r2SCAN meta-GGA predicts that gadolinium rhodium tantalum oxide (Gd8RhTa7O32) [#5] has a volume per atom of 12.6 Å³ per atom.

r2SCAN meta-GGA predicts that barium hafnium nitride (Ba2Hf6N9) [#162] has a magnetic moment per atom of 0.00 Bohr magnetons per atom.

r2SCAN meta-GGA gives holmium digermanate [#12] an incompressibility of 138 GPa.

r2SCAN+rVV10 gives Y3Ge4SiBr [#59] a formation energy from the elements of -0.89 eV/atom.

r2SCAN+rVV10 predicts that uranium oxide telluride [#129] has a shear modulus of elasticity of 55 GPa and an elastic modulus (E) of 137 GPa.

a search for hops corrected in HSE06 (with a learned potential, which alone relaxed some or all structures) predicts that Zn6Ga10Ge9N26 [P3] (ion: Cu, by: interstitial, directions: 1) has an Em (Cu_i, lowest-barrier path, HSE06) of 5.17 eV.

r2SCAN meta-GGA predicts that the (11-20) facet of indium tin telluride (InSn4Te2) [#160] has a surface energy of 0.48 J/m².

r2SCAN meta-GGA gives hafnium cobalt boride (HfCo4B4) [#142] a volume per atom of 9.2 Å³ per atom.